Simulation summary

YSc4N5 (I4/m) (+2% biaxial strain in the (110) plane) was studied in PBEsol, where its lowest optical phonon frequency at Γ (imaginary shown as negative) equals 130.5 cm⁻¹.
Within SevenNet-0+D3(BJ) (machine-learned potential), SnZnO2 (P4mm) is found to have a lowest optical phonon frequency at Γ (imaginary shown as negative) of -144.8 cm⁻¹.
Within PBE, Cd2ZnSe3 (I-4m2) (+3% biaxial strain in the (001) plane, other dimensions held) is found to have a CBM effective mass of 0.05 m_0.
Within PBEsol, TiMo3N2 (Imm2) is found to have a heat of formation of -0.75 eV atom⁻¹.